First-principles data

| Crystal | Symmetry | Case | Theory | Result |
|---|---|---|---|---|
| Ti2NbVN4 | #47 | H substitutional on N (H_N) (next to 2 Nb and 4 Ti), 25% H-doped | GGA-PBE | N(E) within ~0.4 eV of EF 0.567 states/eV per atom |
| AuBr | P42/ncm | sheet, 1 layer | vdW-DF-cx | me* 1.51 m₀ |
| Y3ThN4 | #221 | - | LDA | N(E) within ~0.4 eV of EF 0.175 states/eV per atom; ΔH_mix relative to ThN (Fm-3m) and YN (Fm-3m) 4.496 meV per atom |
| LiSbTe2 | #164 | - | GGA-PBE | volume per atom 29 Å³ per atom |
| Al2B2AsP2Sb | #1 | - | GGA-PBEsol | calculated bandgap energy 0.0 eV |
| Ga3PAsSb | #156 | - | GGA-PBEsol | lattice parameter along the a axis 4.057 angstrom; lattice parameter c 9.964 angstrom; density 5.107 g/cm3; mean NN distance 2.434 angstrom; shortest interatomic contact 2.364 angstrom |
| ThRh2 | #194 | (10-10)-oriented surface, 8.1-Å-thick slab | GGA-PBEsol | γ_surf 1.8 J/m2 |
| TiCuSb | #194 | Nb substitutional on Ti (NbTi), on 1 of 12 sublattice sites | PET-MAD-S 1.6 (machine-learned potential) | substitution energy 0.7 eV |